1. low-density a-InGaZnO4 (ρ = 5.53 g/cm³), In atom (bonded to 4 O; to 5 O without the defect; 2.59 Å from the defect) at an O vacancy holding two H (charge +2; as one H on metal and a hydroxyl; the missing O was bonded to 3 In and 1 Ga; nearest metals Ga at 1.9 Å, In at 2.3 Å, In at 2.4 Å, In at 2.6 Å and In at 3.5 Å): r²SCAN (remark: such values missed their lab check, which had only other elements; a learned potential made the glass; includes a lasting rearrangement of the glass) QCC C_Q for In-115 -243 MHz, EFG asymmetry parameter η 0.51
2. perovskite modification of PbTiO3, P4mm, cell relaxed at zero pressure, pseudocubic frame with a ≤ b ≤ c: r2SCAN+rVV10 (remark: not checked against measurements; functionals give different forms of the perovskite cell) average a-axis polar displacement of titanium atoms 0.000 Å, mean Ti polar displacement along the b axis 0.000 Å, mean Ti polar displacement along the c axis 0.354 Å
3. the reaction CH3C(CH)CHC(C)CH2* → CH3C(C)CHC(C)CH2* + H* on Ru(10-15): optB88-vdW//rev-vdW-DF2 (remark: not checked against measurements) reaction energy E_rxn, non-interacting separate adsorbates -0.85 eV
4. solid Ru(cod)(acac)2, molecular crystal, sp. gr. P21/c, Z(primitive) = 4: rev-vdW-DF2 mass density 1.563 g/cm³, unique-axis cell parameter 15.951 Å